First-principles data

At the rev-vdW-DF2 level, NBN adsorbed on the Ru(10-15) surface shows a minimum adsorbate–surface N–Ru distance of 1.99 Å, a minimum adsorbate–surface B–Ru distance of 2.21 Å and an internal N-B bond length of the adsorbate of 1.41 Å.